First-principles data

Task: estimate the RPBE//r²SCAN+rVV10 result for the reaction aniline → C6H6N* + H* (by C-H scission) on clean Ru(10-10) (0.92 nm² cell) (remark: not checked against measurements; its electronic state is in doubt; r2SCAN+rVV10's magnetism here may be an artefact).
Answer: reaction energy with the products still adsorbed, referenced to the separated reactants -1.10 eV

Task: estimate the rev-vdW-DF2 result for CH3C(CH2)N* → CH3C(CH)N* + H* on Mo(111) (remark: not checked against measurements).
Answer: surface reaction energy ΔE, each adsorbate in its own cell -0.63 eV